Q: What does DFT-PBEsol give for a 3-atom Rh cluster on Si(100)-(2×1), with one Cl on each dimer atom (lowest form found, including any reaction with the surface) (remark: the same calculation in r2SCAN+rVV10 missed its lab check; an atom lies within the surface; it reacts with the surface, and a lower structure may well be missing)?
A: The island binding energy per atom with respect to well-separated adatoms (> 0 if bound) is 0.51 eV, the excess energy per atom relative to the bulk metal is 0.06 eV and the Eb = (E_slab + n E_atom − E_cluster/slab)/n is 6.61 eV.